{"compound": "ScInSi2O7", "space_group": "#5", "method": "MACE-MPA-0 (machine-learned potential)", "Debye temperature ΘD from the average sound velocity [K]": 577.7}
{"compound": "TiVSn", "space_group": "I4/mmm", "system": "(001) surface, 7.1 Å film", "method": "LDA", "work function Φ [eV]": 4.18}
{"compound": "Ti3Al7", "space_group": "P-1", "system": "neutral Al-on-Ti antisite (next to 10 Al and 2 Ti), 30-atom cell, Al-rich", "method": "PBEsol", "ΔEf [eV]": 0.03}
{"compound": "Rb2AgCuBr4Cl2", "space_group": "#139", "method": "r²SCAN", "theoretical largest gap near EF [eV]": 2.325, "theoretical HOMO-LUMO energy gap ΔEHL [eV]": 0.000}
{"compound": "palmierite-type barium orthovanadate", "system": "Rb incorporated on the Ba sublattice (Rb_Ba) (6-fold site), 1 in 6", "method": "PBEsol", "substitutional energy [eV]": 5.26}
{"compound": "Ba2Ga3Si", "space_group": "#187", "system": "Sb incorporated on the Si sublattice (Sb_Si), 1 in 4", "method": "HSE06", "substitutional energy [eV]": -0.79}
{"compound": "ScIrO4", "space_group": "#14", "system": "(010) face, 7.6 Å film", "method": "SevenNet-0 (machine-learned potential)", "surface formation energy [J m⁻²]": 1.12}
{"compound": "RhNi", "space_group": "I41/amd", "method": "HSEsol", "theoretical VBM–CBM gap [eV]": 0.00}
{"compound": "Zn5S4Te", "space_group": "I-4", "system": "(100) surface, 8.7 Å film", "method": "HISS", "remark": "doubtful: it includes the strain energy of another functional's geometry", "surface formation energy [J m⁻²]": 0.94}
{"compound": "Zr3C", "space_group": "R-3m", "system": "(11-20) surface, 8.1 Å film", "method": "LDA", "work function Φ [eV]": 3.44}
{"compound": "NbMoWCrN2", "space_group": "#99", "method": "SevenNet-l3i5 (machine-learned potential)", "NbMo2CrN2–NbW2CrN2 mixing energy (P4mm endmembers as reference) [meV/atom]": 6.980}
{"compound": "Sc4SbTe3S", "space_group": "#8", "method": "HSE06", "heat of formation [eV per atom]": -1.49}